La3Ta2N6 in I4/mmm | DFT (r2SCAN) | hyperbolic bandwidth: 0.76 eV | average imaginary part of the interband relative permittivity (800–2500 nm): 1.5